{"formula": "ScBi2FeO6", "sg": "R-3", "xc": "vdW-DF-C09", "E_f [eV per atom]": -1.94}
{"formula": "BaAl2Ga2O7", "sg": "P63/m", "case": "at 6 GPa", "xc": "r2SCAN+rVV10+SOC", "average volume per atom [A^3/atom]": 11.7}
{"formula": "ordered TiBr2.5Cl0.5", "sg": "Amm2, #38", "case": "on the lattice of Zr2Br5Cl", "xc": "optB86b-vdW", "electronic DOS in a window of about ±0.2 eV centered on the Fermi energy [states/eV per atom]": 1.087, "spin polarization near E_F [%]": 82.99, "largest single-site spin moment (m_max) [μB]": 0.441}
{"formula": "gamma-ZrH", "sg": "P42/mmc", "case": "+0.8% biaxial strain in the (001) plane", "xc": "rSCAN", "energy difference ΔE with respect to the unstrained lattice [meV per atom]": 0.789, "direction-averaged in-plane stress σ_ip (positive for tension) [GPa]": 1.406}
{"formula": "Hg2MgSeTe2", "sg": "P3m1, #156", "case": "on the lattice of Hg2CdSeTe2", "xc": "r²SCAN", "polycrystalline shear modulus in the Voigt-Reuss-Hill approximation [GPa]": 14.65, "E_Hill [GPa]": 38.83, "elastic constant C11 [GPa]": 62.81, "elastic constant C12 [GPa]": 28.67, "elastic constant C13 [GPa]": 22.02, "elastic constant C33 [GPa]": 63.13}
{"formula": "SbSeI", "sg": "P63mc", "xc": "rev-vdW-DF2", "harmonic mean of the directional hole effective masses [mₑ]": 0.802, "polycrystalline shear modulus in the Voigt-Reuss-Hill approximation [GPa]": 12.21, "E_Hill [GPa]": 31.11, "elastic constant C11 [GPa]": 52.61, "elastic constant C12 [GPa]": 21.36}
{"formula": "Co8Ag", "sg": "I4/mmm", "xc": "GGA-PBEsol", "net magnetization [μB per atom]": 1.42}
{"formula": "SrH2F4", "sg": "Fddd, #70", "xc": "GGA-PBEsol", "E_f [eV per atom]": -2.71}
{"formula": "InSbP2O8", "sg": "C2/m", "xc": "WC", "remark": "doubtful", "harmonic mean of the directional hole effective masses [mₑ]": 2.845}
{"formula": "copper tin telluride (CuSn2Te3)", "sg": "Immm, #71", "case": "+3.6% uniaxial strain along [100]", "xc": "r²SCAN", "electronic DOS in a window of about ±0.2 eV centered on the Fermi energy [states/eV per atom]": 0.397, "energy difference ΔE with respect to the unstrained lattice [meV per atom]": 5.938, "uniaxial tensile stress (negative in compression) [GPa]": 1.951}
{"formula": "strontium tin selenide (SrSnSe2)", "sg": "P4/mmm, #123", "xc": "GGA-PBEsol", "average volume per atom [A^3/atom]": 28.1}
{"formula": "actinium oxide (Ac2O3)", "sg": "P-3m1, #164", "case": "-1% biaxial strain in the (0001) plane", "xc": "HSE", "ε_zz (z normal to the (0001) plane) [%]": 1.195}
{"formula": "chalcopyrite CuGaS2", "case": "+0.75% uniaxial strain along [100]", "xc": "HSE", "electron band mass [mₑ]": 0.20, "experimental value": "unstrained CuGaS2 (I-42d): electron mass = 0.13 m_e (phase-shift-difference)"}
{"formula": "Co5PdPt2", "sg": "R3m", "xc": "SevenNet-l3i5 (machine-learned potential)", "average volume per atom [A^3/atom]": 13.1}
{"formula": "SnNb2O6", "sg": "C2/c", "case": "-3.6% uniaxial strain along [100]", "xc": "GGA-PBEsol", "remark": "doubtful", "electron band mass [mₑ]": 1.32}
{"formula": "intermetallic TaNiAgAl", "sg": "F-43m, #216", "xc": "MACE-MPA-0 (machine-learned potential)", "min. optical phonon freq. at Γ (imag. as negative) [cm⁻¹]": 97.24}
{"formula": "silver gold sulfide (AgAuS2)", "sg": "C2/m, #12", "case": "+1.5% biaxial strain in the (010) plane", "xc": "LDA", "electronic DOS in a window of about ±0.2 eV centered on the Fermi energy [states/eV per atom]": 0.119}
{"formula": "tin mercury selenide (Sn4HgSe5)", "sg": "I4/mmm, #139", "xc": "HSE", "computed electronic band gap [eV]": 0.00}
{"formula": "Mg2AgO6I", "sg": "R3", "xc": "PBEsol+D3(BJ)", "remark": "doubtful: it includes the strain energy of another functional's geometry", "E_f [eV per atom]": -1.40}
{"formula": "LaInCuTeSe2", "sg": "Pm, #6", "xc": "SOGGA", "remark": "doubtful: it includes the strain energy of another functional's geometry", "E_f [eV per atom]": -0.78}
{"formula": "intermetallic CrMnCu6", "sg": "P4/mmm, #123", "xc": "GGA-PBEsol", "remark": "not the ground state", "average volume per atom [A^3/atom]": 12.1}
{"formula": "yttrium scandium aluminum nitride (YSc2AlN4)", "sg": "C2/m, #12", "case": "+2% biaxial strain in the (010) plane", "xc": "r²SCAN", "average volume per atom [A^3/atom]": 12.0}
{"formula": "Ca3NbAu4", "sg": "P4/mmm", "xc": "PET-MAD-S 1.6 (machine-learned potential)", "incompressibility [GPa]": 69}
{"formula": "vanadium niobium germanide (V2NbGe2)", "sg": "P4/mbm, #127", "xc": "MACE-MPA-0 (machine-learned potential)", "min. optical phonon freq. at Γ (imag. as negative) [cm⁻¹]": 115.5}
{"formula": "chromium platinum phosphide (CrPt5P)", "sg": "P4/mmm, #123", "case": "spins up-up-down", "xc": "v2-sregTM", "net magnetization [μB per atom]": 0.15}
{"formula": "intermetallic ErV2", "sg": "P6/mmm, #191", "xc": "HSE", "remark": "doubtful", "electronic DOS in a window of about ±0.2 eV centered on the Fermi energy [states/eV per atom]": 0.532}
{"formula": "CaAuP", "sg": "P63/mmc", "xc": "GGA-PBEsol", "computed electronic band gap [eV]": 0.00}
{"formula": "intermetallic MoAg", "sg": "Pmma, #51", "xc": "MACE-MPA-0 (machine-learned potential)", "average volume per atom [A^3/atom]": 16.6}
{"formula": "potassium lithium silver arsenide (KLiAgAs)", "sg": "R3m, #160", "xc": "r²SCAN", "computed electronic band gap [eV]": 0.00}
{"formula": "intermetallic MnFe2PtPd2", "sg": "C2/m, #12", "xc": "GGA-PBEsol", "average nearest-neighbor distance at the 12-coordinate Pd site [Å]": 2.689}
{"formula": "Sr4Se3", "sg": "R-3m", "xc": "GGA-PBEsol", "incompressibility [GPa]": 34}
{"formula": "CmSi2", "sg": "I4_1/amd, #141", "xc": "r²SCAN", "average volume per atom [A^3/atom]": 19.5}